First-principles data

| Compound | Space group | System | Functional | Work function φ [eV] |
|---|---|---|---|---|
| Co1 Ga4 La1 Rh2 (11-20) surface | #166 | 10.4 Å thick film | HISS | 4.09 |
| Mn3 Rh1 (111) surface | #221 | 8.2 Å thick film | WC | 4.85 |
| marcasite-type NiSe2 | Pnnm | (001) surface, 3.6 Å film | PBEsol | 4.76 |
| Ge1 Mo1 Ru1 (11-20) surface | #187 | 8.4 Å thick film | PBEsol | 4.75 |
| As2 Ba1 Nb1 Rh1 (100) surface | #119 | 10.2 Å thick film | r2SCAN+SOC | 3.85 |
| Ge1 Ti1 V1 (100) surface | #129 | 10.6 Å thick film | PBEsol | 4.16 |
| Nb1 Sb1 Zr1 (100) surface | #62 | 7.3 Å thick film | r²SCAN | 2.85 |
| Al4 Ba1 Pt4 | - | (101) thin film, thickness ≈ 8 Å, indices referred to the ordered cell, Ga substituted for the outermost Al | HSE06 | 4.23 |